Compound	Case	Theory	Result
bare Si(100), with buckled dimers (p(2×2))	recoil ejection of Si from the surface, kick along the outward normal to the Si atom, which has 3 Si-Si bonds to the surface and is outermost, 1.18 nm² cell at 0 K, one trajectory after a recoil of 8.431 eV	r²SCAN molecular dynamics	out-of-plane kinetic energy of the silicon atom at 76.47 fs 1.21 eV; out-of-plane kinetic energy of the silicon atom at 93.85 fs 0.98 eV; out-of-plane kinetic energy of the silicon atom at 112.26 fs 0.84 eV
bare p(2×2)-reconstructed Si0.5Ge0.5(100) surface with buckled dimers	recoil ejection of Si from the surface, kick along the outward normal to the Si atom, which has 3 Si-Ge bonds to the surface and lies 0.88 Å below the highest atom, 1.22 nm² cell at 0 K, one trajectory after a recoil of 6.391 eV	r²SCAN molecular dynamics	out-of-plane kinetic energy of the silicon atom at 85.05 fs 0.61 eV; out-of-plane kinetic energy of the silicon atom at 112.87 fs 0.38 eV; out-of-plane kinetic energy of the silicon atom at 148.64 fs 0.22 eV